Calculated properties

Formula	Space group	System	Functional	Remark	Overall reaction energy per removed atom [eV]
(10-14) CoCl2 with one additional CoCl2 unit	-	reaction Co* + 2 Cl* + 2 CH3OH(g) → Co(OCH3)2(g) + 2 HCl(g) at the added Co atom (originally bonded to 4 Cl), 1.49 nm² cell	rev-vdW-DF2//r²SCAN+rVV10	r2SCAN+rVV10 missed its lab check on which materials etch; its electronic state is in doubt	2.48
Al2O3 (bulk)	R-3c	etch reaction 1/2 Al2O3(s) + 3 HCl(g) + 2 N2H4(g) → AlCl3(N2H4)2(g) + 1.5 H2O(g)	ωB97M-V//r²SCAN+rVV10	only r2SCAN+rVV10 has a lab check's verdict	-1.25
bulk LiF	Fm-3m	etch reaction LiF(s) + DME(g) → LiF(DME)(g) (DME = 1,2-dimethoxyethane)	HSE06-D3(BJ)//r²SCAN+rVV10	only r2SCAN+rVV10 has a lab check's verdict	1.93
β-phase PbF2(111)	-	reaction Pb* + 2 F* + 2 HCl(g) → Pb vacancy + PbCl2(g) + 2 HF(g) at a top Pb atom (originally bonded to 7 F), 1.35 nm² cell	RPBE//r²SCAN+rVV10	r2SCAN+rVV10 missed its lab check on which materials etch; may include a rearrangement of the surface; the vacancy's form may be peculiar to r2SCAN+rVV10	2.18
bulk ZnCl2	Pna21	etch reaction ZnCl2(s) + 2 PEt3(g) → ZnCl2(PEt3)2(g)	ωB97M-V//r²SCAN+rVV10	only r2SCAN+rVV10 has a lab check's verdict	-0.71
CuCl2(001)	-	reaction Cu* + 2 Cl* + 2 Hacnac(g) → Cu vacancy + Cu(acnac)2(g) + 2 HCl(g) (acnac = 4-iminopent-2-en-2-olate) at a top Cu atom (originally bonded to 4 Cl), 1.67 nm² cell	HSE06-D3(BJ)//r²SCAN+rVV10	r2SCAN+rVV10 missed its lab check on which materials etch; a lower magnetic state may exist; its electronic state is in doubt	3.25
bare (100) facet of CoO	-	reaction Co* + 2 HCl(g) + 2 pyridine(g) → Co vacancy holding 2 H + CoCl2(py)2(g) (py = pyridine) at a top Co atom (originally bonded to 5 O), 1.42 nm² cell	RPBE//r²SCAN+rVV10	not checked against measurements; a structure isn't fully relaxed	-2.40
CoF2 (bulk)	P42/mnm	etch reaction CoF2(s) + Hacac(g) → CoF(acac)(g) + HF(g)	r²SCAN+rVV10	-	2.36